Computed values

Within r2SCAN+rVV10 shifted to the HSE06 gap, Pb4S5Sn [I4/mmm] is found to have a refractive index at 589 nm (across c) of 4.59 and a refractive index at 589 nm (along c) of 4.60.

Within r2SCAN+rVV10 shifted to the HSE06 gap, Pm6S12U [R-3] is found to have a refractive index at 589 nm (across c) of 2.79 and a refractive index at 589 nm (along c) of 2.71.

Within r2SCAN+U shifted to the HSE06 gap, V3(PO4)2 [P21/c] is found to have a refractive index at 589 nm (at 28° from a) of 1.76, a refractive index at 589 nm (at 27° from c) of 1.81 and a refractive index at 589 nm (along b) of 1.82.

BiLiSr [Pnma] was studied in r2SCAN+rVV10 shifted to the HSE06 gap, where its refractive index at 589 nm (along a) equals 3.89, its refractive index at 589 nm (along b) equals 4.15 and its refractive index at 589 nm (along c) equals 4.18.

Within r2SCAN shifted to the HSE06 gap, Tl3Np2TiS6 [C2/m] is found to have a refractive index at 589 nm (at 3° from a) of 1.43, a refractive index at 589 nm (along b) of 2.57 and a refractive index at 589 nm (nearly perpendicular to the ab plane) of 3.01.

phosphorus oxynitride [I212121] was studied in r2SCAN shifted to the HSE06 gap, where its refractive index at 589 nm (along a) equals 1.71, its refractive index at 589 nm (along b) equals 1.81 and its refractive index at 589 nm (along c) equals 1.72.

Within r2SCAN shifted to the HSE06 gap+SOC, Ag2Bi2Cl2S3 [P-1] is found to have a refractive index at 589 nm (perpendicular to the ac plane) of 2.82, a refractive index at 589 nm (along c) of 3.03 and a refractive index at 589 nm (along a) of 3.17.

iron(III) metaphosphate [P-1] was studied in r2SCAN+U shifted to the HSE06 gap, where its refractive index at 589 nm (at 30° from a) equals 1.67, its refractive index at 589 nm (at 34° from c) equals 1.71 and its refractive index at 589 nm (at 48° from b) equals 1.80.

beta-magnesium pyrovanadate was studied in r2SCAN shifted to the HSE06 gap, where its refractive index at 589 nm (at 35° from b) equals 1.97, its refractive index at 589 nm (at 36° from a) equals 2.09 and its refractive index at 589 nm (at 27° from c) equals 2.16.

Within r2SCAN+rVV10 shifted to the HSE06 gap, CH8N10 [P-1] is found to have a refractive index at 589 nm (at 37° from a) of 1.56, a refractive index at 589 nm (at 21° from b) of 1.63 and a refractive index at 589 nm (at 35° from c) of 1.74.

Within r2SCAN shifted to the HSE06 gap+SOC, Bi3LaMg3 [P63/m] is found to have a refractive index at 589 nm (across c) of 3.16 and a refractive index at 589 nm (along c) of 3.40.

Within r2SCAN shifted to the HSE06 gap, Li6O6RbSb [R-3m] is found to have a refractive index at 589 nm (across c) of 1.76 and a refractive index at 589 nm (along c) of 1.73.